Compound; System; Method; Remark; NQCC C_Q for ¹⁷O [MHz]; Asymmetry parameter of the nuclear quadrupole interaction
amorphous InGaZnO4 cooled from the melt at 270 K/ps; "O atom (bonded to 1 In and 3 Zn; 2.79 Å from the defect) at an O vacancy holding one H (charge -1; as H on metal; the missing O was bonded to 2 In, 1 Ga and 1 Zn; nearest metals Ga at 1.8 Å, Zn at 1.9 Å, In at 2.3 Å, In at 3.5 Å and In at 3.6 Å)"; DFT-r2SCAN; "such values missed their lab check; a learned potential made the glass; metals trap two of the electrons, and in HSE06 such forms are almost never as stable as charge +1; includes a lasting rearrangement of the glass; the sign means little, as η is near 1"; 2.67; 0.96